{"compound": "bare Ru(0001) versus methylated amorphous SiO2 (a model of SiOCH), with 2.8 Si-CH3 and 1.4 OH per nm²", "system": "initial uptake of dicarbonyl(cyclopentadienyl)cobalt after the inhibitor aniline (100 Pa; a layer with a one-molecule gap in each cell wherever it stays), precursor at 10 Pa", "method": "transition-state theory on r2SCAN+rVV10 (no better than guessing on published processes)", "remark": "this method missed its lab check on sticking probabilities; first steps on ideal surfaces, not a film's selectivity; one patch of a glass that a learned potential made; the slab may have a lower form; this approach missed its lab check on selectivity; uptake on Ru(0001) may be too high; uptake on SiOCH is rough", "orders of magnitude by which uptake on Ru(0001) is faster than on SiOCH at 150 °C": 19.4, "orders of magnitude by which uptake on Ru(0001) is faster than on SiOCH at 250 °C": 15.9, "orders of magnitude by which uptake on Ru(0001) is faster than on SiOCH at 350 °C": 13.9}